Crystal  Space group  System  Theory  Remark  Result
a-HfO2 with an OH site density of 6.7 sites/nm²  -  inhibitor layer of 3-hexyne (bound by hexyne + H* → C6H11*), simulation cell cross-section 1.19 nm²  ωB97M-V//r²SCAN+rVV10  r2SCAN+rVV10 missed its lab check on layers' densities and losses; one patch of a glass that a learned potential made; this layer may not form  saturation packing density, limited by available sites or by a loss of over 0.5 eV in energy gain relative to the first molecule 2.5 molecules per nm²
YZnAl  P6_3/mmc  crystal structure from r2SCAN  r2SCAN  -  ballistic conductance per unit area across the (0001) plane 0.379 ×10¹⁵ S/m²; ballistic conductance per unit area across the (10-10) plane 0.482 ×10¹⁵ S/m²; ballistic conductance per unit area across the (11-20) plane 0.501 ×10¹⁵ S/m²; ballistic conductance per unit area across the (10-11) plane 0.490 ×10¹⁵ S/m²
single gas-phase pair of neutral N and Zr atoms  -  lowest electronic state found, relative to the separated-atom limit  scalar-relativistic CCSD(T)  not checked against measurements; less sure, as one determinant describes the pair poorly  pair interaction energy at an interatomic distance of 0.8 Å 116.6 eV
Ni single atom on defective free-standing 1H-WS2 monolayer with a four-atom vacancy (1 W + 3 neighbouring S) cut from the upper side  -  -  RPBE on r²SCAN+rVV10 geometries  not checked against measurements; assumes that the spin changes freely; leaving the opening costs more  through-sheet diffusion barrier from above, starting at the landing site 0.02 eV; energy barrier for penetration through the sheet from below, measured from the landing site 0.03 eV
the reaction MoO2Br2* + SiI3* → MoO2Br* + SiBrI3* on Si-terminated Mo3Si(110)  -  -  optB88-vdW//rev-vdW-DF2  the same calculation in rev-vdW-DF2 missed its lab check; a much lower path may exist; only an estimate, as no saddle converged  Ea relative to separately adsorbed reactants 1.16 eV
Sr3Ge2N2  P2_1/m  r2SCAN-relaxed structure, b < a < c  r2SCAN  -  ratio λ/⟨σ⟩ of mean free path to direction-averaged conductivity (constant λ) 50.9 ×10⁻¹⁶ Ω m²
2×2-reconstructed AlN(0001) surface with N adatoms and H coverage  -  reaction In(CH3)3(g) + H* → In(CH3)2* + CH4(g) (exchange with a surface group; the molecule's C atom bonds to the surface group's H atom, and the rest of the molecule stays on the surface) at a surface N adatom, periodic surface cell, 1.00 nm²  r²SCAN+rVV10  -  Bader charge on the reacting N atom in the transition state -2.14 e; Bader charge on the reacting H atom in the transition state 0.37 e; Bader charge on the reacting In atom in the transition state 1.34 e; Bader charge on the reacting C atom in the transition state -0.42 e
fcc Rh(001) / fcc Ir(001) interface  -  listed bottom to top, strain ≤ 0.6%, close-packed rows parallel  r2SCAN  an idealized interface  bottom Rh net Bader charge per unit interface area 0.5 e/nm²; σ_Bader(Ir, top) -0.5 e/nm²